| compound | symmetry | system | functional | result |
|---|---|---|---|---|
| (SF3)(BF4) | P3 | - | r²SCAN+rVV10 | density 2.44 g/cm³; energy above competing phases 16 meV/atom; cohesive energy 4.07 eV/atom |
| SrCuF4 | I4/mcm | - | r²SCAN+U | formation energy -3.1 eV per atom |
| LiMg2Bi2 | P-3m1 | - | r²SCAN+rVV10 | volume 27 Å³ per atom |
| PbSnGe2Te4 | R3m | - | r²SCAN+rVV10 | static dielectric constant 196 |
| kagome CsTi3Bi5 | - | - | r²SCAN+rVV10 | density 8.04 g/cm³; energy above competing phases -47 meV/atom; cohesive energy 3.51 eV/atom; states at Fermi level 0.51 per eV per atom |
| Cu2VTe2 | P-3m1 | - | HSE06+D3 | calculated band gap 1.6 eV |
| Be4B6O12Se | I-43m | - | r2SCAN | formation energy -2.6 eV per atom |
| Y3In2Te6 | R-3m | - | vdW-DF-cx | magnetic moment 0.0 μB per atom |
| MnAl3Sb3Se | R3m | - | HSE06 | magnetic moment 0.0 μB per atom |
| SrIr2O6 | P-31m | - | HSE06 | calculated band gap 1.4 eV |
| In3O2 | P-3m1 | wavelength: 633, thickness: 10 | PBEsol | least plasma energy over polarisations 2.62 eV; ratio of the second-greatest to the greatest of the three principal plasma energies 1; width of the clear window above the lowest plasmon 0.00 eV; reflectance at 633 nm 76 %; plasmonic quality −ε1/ε2 at 633 nm 2.04; lightness L* 86 |
| stannite Cu2CdGeSe4 | I-42m | - | r2SCAN | lattice thermal conductivity in its best direction at 300 K by the Boltzmann equation in r2SCAN 4.31 W/(m K) |